First-principles data

We ran r²SCAN+U shifted to the HSE06 gap on Bi25FeO40 (P23) and found that its direct absorption at 589 nm is 0.00 per μm and its efficiency of an ideal solar cell 0.5 μm thick by direct absorption is 7.7 %.